First-principles data

Calculations on Li5SbO5 (No. 12) with DFT-r2SCAN yield a frequency of the strongest IR mode of 355 cm⁻¹, an intensity of the strongest infrared line of 1494 km/mol, a sum of IR intensities of 6436 km/mol and a highest polar longitudinal optical phonon frequency of 817 cm⁻¹.
With DFT-r2SCAN, we obtain for Al(SeO4)F (No. 15) a frequency of the strongest IR mode of 925 cm⁻¹, an intensity of the strongest infrared line of 598 km/mol, a sum of IR intensities of 3792 km/mol and a highest polar longitudinal optical phonon frequency of 1017 cm⁻¹.
Calculations on C2H6N4NaO4P (C2/c) with r2SCAN+rVV10 and r2SCAN yield a frequency of the strongest IR mode of 1449 cm⁻¹, an intensity of the strongest infrared line of 995 km/mol, a sum of IR intensities of 10610 km/mol and a highest polar longitudinal optical phonon frequency of 3562 cm⁻¹.
With r2SCAN+rVV10 and r2SCAN, we obtain for Ga2Te5 (No. 36) a frequency of the strongest IR mode of 53 cm⁻¹, an intensity of the strongest infrared line of 838 km/mol, a sum of IR intensities of 1637 km/mol and a highest polar longitudinal optical phonon frequency of 250 cm⁻¹.
Calculations on HfZrO4 (P-1) with DFT-r2SCAN yield a frequency of the strongest IR mode of 311 cm⁻¹, an intensity of the strongest infrared line of 1482 km/mol, a sum of IR intensities of 6875 km/mol and a highest polar longitudinal optical phonon frequency of 805 cm⁻¹.
Calculations on Be2Ge2AsP3 (No. 5) with DFT-r2SCAN yield a frequency of the strongest IR mode of 594 cm⁻¹, an intensity of the strongest infrared line of 423 km/mol, a sum of IR intensities of 1708 km/mol and a highest polar longitudinal optical phonon frequency of 607 cm⁻¹.
Calculations on Tl2C2O4 (No. 14) with DFT-r2SCAN yield a frequency of the strongest IR mode of 1579 cm⁻¹, an intensity of the strongest infrared line of 2476 km/mol, a sum of IR intensities of 4448 km/mol and a highest polar longitudinal optical phonon frequency of 1648 cm⁻¹.
With DFT-r2SCAN, we obtain for NaCN2H (No. 57) a frequency of the strongest IR mode of 2170 cm⁻¹, an intensity of the strongest infrared line of 1044 km/mol, a sum of IR intensities of 2151 km/mol and a highest polar longitudinal optical phonon frequency of 3467 cm⁻¹.
With DFT-r2SCAN, we obtain for LaGa(PO4)2 (No. 147) a frequency of the strongest IR mode of 1056 cm⁻¹, an intensity of the strongest infrared line of 4030 km/mol, a sum of IR intensities of 8771 km/mol and a highest polar longitudinal optical phonon frequency of 1168 cm⁻¹.
Calculations on SrTm2O4 (Pnma) with DFT-r2SCAN yield a frequency of the strongest IR mode of 268 cm⁻¹, an intensity of the strongest infrared line of 1784 km/mol, a sum of IR intensities of 5226 km/mol and a highest polar longitudinal optical phonon frequency of 630 cm⁻¹.
With DFT-r2SCAN, we obtain for Rb2Ni3S4 (No. 69) a frequency of the strongest IR mode of 93 cm⁻¹, an intensity of the strongest infrared line of 73.6 km/mol, a sum of IR intensities of 358 km/mol and a highest polar longitudinal optical phonon frequency of 364 cm⁻¹.
With r2SCAN+rVV10 and r2SCAN, we obtain for C4H6O6Zn (No. 14) a frequency of the strongest IR mode of 2940 cm⁻¹, an intensity of the strongest infrared line of 3912 km/mol, a sum of IR intensities of 16413 km/mol and a highest polar longitudinal optical phonon frequency of 3219 cm⁻¹.
Calculations on Ge3Te2Se (No. 156) with r2SCAN+rVV10 and r2SCAN yield a frequency of the strongest IR mode of 95 cm⁻¹, an intensity of the strongest infrared line of 3898 km/mol, a sum of IR intensities of 4668 km/mol and a highest polar longitudinal optical phonon frequency of 193 cm⁻¹.
With r2SCAN and PBEsol+U, we obtain for Ag2Cr2AsS6 (C2/m) a frequency of the strongest IR mode of 248 cm⁻¹, an intensity of the strongest infrared line of 587 km/mol, a sum of IR intensities of 3131 km/mol and a highest polar longitudinal optical phonon frequency of 396 cm⁻¹.
Calculations on VMoF6 (No. 148) with r2SCAN+U and HSE06 yield a frequency of the strongest IR mode of 494 cm⁻¹, an intensity of the strongest infrared line of 1819 km/mol, a sum of IR intensities of 3216 km/mol and a highest polar longitudinal optical phonon frequency of 658 cm⁻¹.
Calculations on SrZnF6 (No. 2) with r2SCAN and HSE06 yield a frequency of the strongest IR mode of 457 cm⁻¹, an intensity of the strongest infrared line of 302 km/mol, a sum of IR intensities of 1336 km/mol and a highest polar longitudinal optical phonon frequency of 508 cm⁻¹.
With DFT-r2SCAN, we obtain for double perovskite Sr2MgMoO6 (No. 87) a frequency of the strongest IR mode of 308 cm⁻¹, an intensity of the strongest infrared line of 3334 km/mol, a sum of IR intensities of 10674 km/mol and a highest polar longitudinal optical phonon frequency of 768 cm⁻¹.
With DFT-r2SCAN, we obtain for gamma-Cd(OH)2 a frequency of the strongest IR mode of 3401 cm⁻¹, an intensity of the strongest infrared line of 752 km/mol, a sum of IR intensities of 2587 km/mol and a highest polar longitudinal optical phonon frequency of 3777 cm⁻¹.
Calculations on GeTa2O6 (No. 9) with DFT-r2SCAN yield a frequency of the strongest IR mode of 500 cm⁻¹, an intensity of the strongest infrared line of 2155 km/mol, a sum of IR intensities of 14981 km/mol and a highest polar longitudinal optical phonon frequency of 944 cm⁻¹.
Calculations on wurtzite AlSb with r2SCAN+rVV10 and r2SCAN yield a frequency of the strongest IR mode of 316 cm⁻¹, an intensity of the strongest infrared line of 280 km/mol, a sum of IR intensities of 443 km/mol and a highest polar longitudinal optical phonon frequency of 337 cm⁻¹. Measurements on AlSb (F-43m) find a zone-centre LO phonon of 344 cm⁻¹.
Calculations on NaCl-type BaTe with r2SCAN+rVV10 and r2SCAN yield a frequency of the strongest IR mode of 98 cm⁻¹, an intensity of the strongest infrared line of 281 km/mol, a sum of IR intensities of 281 km/mol and a highest polar longitudinal optical phonon frequency of 141 cm⁻¹.
With PBEsol+U, we obtain for Ni2TiO4 (No. 227) a frequency of the strongest IR mode of 613 cm⁻¹, an intensity of the strongest infrared line of 4445 km/mol, a sum of IR intensities of 5864 km/mol and a highest polar longitudinal optical phonon frequency of 778 cm⁻¹.
Calculations on h-TbInO3 with DFT-r2SCAN yield a frequency of the strongest IR mode of 278 cm⁻¹, an intensity of the strongest infrared line of 1634 km/mol, a sum of IR intensities of 3438 km/mol and a highest polar longitudinal optical phonon frequency of 645 cm⁻¹.
Calculations on LiScO2 (No. 141) with DFT-r2SCAN yield a frequency of the strongest IR mode of 310 cm⁻¹, an intensity of the strongest infrared line of 1461 km/mol, a sum of IR intensities of 3818 km/mol and a highest polar longitudinal optical phonon frequency of 767 cm⁻¹.
With r2SCAN+U and HSE06, we obtain for Cs2U3(HPO3)4(PO4)2 (No. 12) a frequency of the strongest IR mode of 986 cm⁻¹, an intensity of the strongest infrared line of 3855 km/mol, a sum of IR intensities of 28660 km/mol and a highest polar longitudinal optical phonon frequency of 2472 cm⁻¹.
Calculations on Lu2O2(O2) (C2/m) with DFT-r2SCAN yield a frequency of the strongest IR mode of 302 cm⁻¹, an intensity of the strongest infrared line of 874 km/mol, a sum of IR intensities of 3018 km/mol and a highest polar longitudinal optical phonon frequency of 583 cm⁻¹.
Calculations on Li3CrO4 (P212121) with r2SCAN+U and HSE06 yield a frequency of the strongest IR mode of 775 cm⁻¹, an intensity of the strongest infrared line of 600 km/mol, a sum of IR intensities of 4877 km/mol and a highest polar longitudinal optical phonon frequency of 937 cm⁻¹.
With DFT-r2SCAN, we obtain for Sr5W3O14 (No. 9) a frequency of the strongest IR mode of 541 cm⁻¹, an intensity of the strongest infrared line of 3634 km/mol, a sum of IR intensities of 25131 km/mol and a highest polar longitudinal optical phonon frequency of 954 cm⁻¹.
With DFT-r2SCAN, we obtain for Li4RuH6 (No. 167) a frequency of the strongest IR mode of 1462 cm⁻¹, an intensity of the strongest infrared line of 3055 km/mol, a sum of IR intensities of 10615 km/mol and a highest polar longitudinal optical phonon frequency of 1617 cm⁻¹.
With DFT-r2SCAN, we obtain for Na2PbP2O7 (No. 2) a frequency of the strongest IR mode of 1060 cm⁻¹, an intensity of the strongest infrared line of 1734 km/mol, a sum of IR intensities of 7480 km/mol and a highest polar longitudinal optical phonon frequency of 1204 cm⁻¹.
Calculations on CeHf7O16 (P-1) with DFT-r2SCAN yield a frequency of the strongest IR mode of 305 cm⁻¹, an intensity of the strongest infrared line of 5185 km/mol, a sum of IR intensities of 26084 km/mol and a highest polar longitudinal optical phonon frequency of 780 cm⁻¹.
With r2SCAN+U+rVV10 and HSE06, we obtain for VCl3 (No. 2) a frequency of the strongest IR mode of 277 cm⁻¹, an intensity of the strongest infrared line of 296 km/mol, a sum of IR intensities of 893 km/mol and a highest polar longitudinal optical phonon frequency of 403 cm⁻¹.